Simulation summary

At the r²SCAN level, an O atom (bonded to 2 Ga and 1 Zn; 2.73 Å from the defect) at an O vacancy holding one H (charge -1; as H on metal; the missing O was bonded to 2 Ga and 1 Zn; nearest metals Ga at 1.8 Å, Ga at 1.8 Å, Zn at 2.4 Å, Zn at 3.0 Å and Zn at 3.3 Å) in amorphous gallium zinc oxide with an atomic Ga:Zn ratio of 1:1 (remark: not checked against measurements; a learned potential made the glass; metals trap two of the electrons; without the cell's charged background, about 0.2 eV higher per unit of positive charge; with the core hole its sign may differ) shows an initial-state O 1s core-level shift (CLS) from the mean O binding energy in the defect-free film of -0.78 eV and an initial-state O 1s core-level shift (CLS) from the same atom's binding energy in the pristine structure of -0.10 eV.
According to r²SCAN, an O atom (bonded to 1 In and 2 Zn; 2.60 Å from the defect) at an O vacancy holding one H (charge +1; as H on metal; the missing O was bonded to 3 In and 1 Zn; nearest metals In at 2.1 Å, In at 2.2 Å, Zn at 2.2 Å, In at 2.4 Å and Ga at 2.9 Å) in amorphous InGaZnO_x (In/Ga/Zn molar ratio 3/1/1) (remark: not checked against measurements; a learned potential made the glass; without the cell's charged background, about 0.2 eV higher per unit of positive charge; with the core hole its sign may differ) has an initial-state O 1s core-level shift (CLS) from the mean O binding energy in the defect-free film of 0.32 eV and an initial-state O 1s core-level shift (CLS) from the same atom's binding energy in the pristine structure of 0.64 eV.
At the r²SCAN level, an O atom (bonded to 2 In and 2 Ga; 2.81 Å from the defect) at an O vacancy holding two H (charge 0; as two H on metals; the missing O was bonded to 3 In and 1 Ga; nearest metals Ga at 1.9 Å, In at 2.3 Å, In at 2.4 Å, In at 2.8 Å and Zn at 3.3 Å) in a-InGaZnO4 (low density, 5.53 g/cc) (remark: not checked against measurements; a learned potential made the glass; includes a lasting rearrangement of the glass; with the core hole its sign may differ) shows an initial-state O 1s core-level shift (CLS) from the mean O binding energy in the defect-free film of 0.44 eV and an initial-state O 1s core-level shift (CLS) from the same atom's binding energy in the pristine structure of 0.08 eV.
At the r²SCAN level, an O atom (bonded to 2 In and 2 Zn; 3.83 Å from the defect) at an O vacancy (charge +2; the missing O was bonded to 1 In and 3 Zn; nearest metals Zn at 1.8 Å, Zn at 2.0 Å, In at 2.7 Å, Zn at 2.7 Å and In at 3.3 Å) in amorphous indium zinc oxide with an atomic In:Zn ratio of 2:1 (remark: not checked against measurements; a learned potential made the glass; without the cell's charged background, about 0.2 eV higher per unit of positive charge; with the core hole its sign may differ) shows an initial-state O 1s core-level shift (CLS) from the mean O binding energy in the defect-free film of 0.36 eV and an initial-state O 1s core-level shift (CLS) from the same atom's binding energy in the pristine structure of 0.07 eV.
According to r²SCAN, an O atom (bonded to 4 In; 2.10 Å from the defect) at an O vacancy (charge +2; the missing O was bonded to 4 In; nearest metals In at 2.2 Å, In at 2.3 Å, In at 2.3 Å, In at 2.5 Å and In at 3.6 Å) in amorphous indium gallium oxide with an atomic In:Ga ratio of 2:1 (remark: not checked against measurements; a learned potential made the glass; without the cell's charged background, about 0.2 eV higher per unit of positive charge; with the core hole its sign may differ) has an initial-state O 1s core-level shift (CLS) from the mean O binding energy in the defect-free film of 0.42 eV and an initial-state O 1s core-level shift (CLS) from the same atom's binding energy in the pristine structure of 0.78 eV.
At the r²SCAN level, an O atom (bonded to 4 In; 3.48 Å from the defect) at an O vacancy holding two H (charge +2; as one H on metal and a hydroxyl; the missing O was bonded to 2 In and 2 Zn; nearest metals In at 2.1 Å, Zn at 2.1 Å, Zn at 2.4 Å, In at 2.8 Å and Zn at 3.0 Å) in amorphous indium zinc oxide with an atomic In:Zn ratio of 1:2 (remark: not checked against measurements; a learned potential made the glass; without the cell's charged background, about 0.2 eV higher per unit of positive charge; with the core hole its sign may differ) shows an initial-state O 1s core-level shift (CLS) from the mean O binding energy in the defect-free film of 0.18 eV and an initial-state O 1s core-level shift (CLS) from the same atom's binding energy in the pristine structure of 0.09 eV.
At the r²SCAN level, an O atom (bonded to 3 In and 1 Ga; 3.12 Å from the defect) at an O vacancy with one H 2.6 Å away (charge -1; as H on metal; the missing O was bonded to 3 In; the metals nearest to the vacant site are In at 1.6 Å, In at 2.2 Å, In at 2.5 Å, In at 2.8 Å and Ga at 3.0 Å) in amorphous indium gallium oxide with an atomic In:Ga ratio of 3:1 (remark: not checked against measurements; a learned potential made the glass; it may ionize in a larger cell; metals trap two of the electrons, and in HSE06 such forms are almost never as stable as charge +1; without the cell's charged background, about 0.2 eV higher per unit of positive charge; with the core hole its sign may differ) shows an initial-state O 1s core-level shift (CLS) from the mean O binding energy in the defect-free film of 0.16 eV and an initial-state O 1s core-level shift (CLS) from the same atom's binding energy in the pristine structure of -0.44 eV.
At the r²SCAN level, an O atom (bonded to 4 In; 3.39 Å from the defect) at an O vacancy with one H 4.0 Å away (charge -1; as H on metal; the missing O was bonded to 4 In; the metals nearest to the vacant site are In at 1.7 Å, In at 1.9 Å, In at 2.0 Å, Zn at 3.7 Å and Ga at 3.8 Å) in amorphous InGaZnO_x (In/Ga/Zn molar ratio 4/1/1) (remark: not checked against measurements; a learned potential made the glass; metals trap two of the electrons, and in HSE06 such forms are almost never as stable as charge +1; without the cell's charged background, about 0.2 eV higher per unit of positive charge; with the core hole its sign may differ) shows an initial-state O 1s core-level shift (CLS) from the mean O binding energy in the defect-free film of 0.15 eV and an initial-state O 1s core-level shift (CLS) from the same atom's binding energy in the pristine structure of -0.16 eV.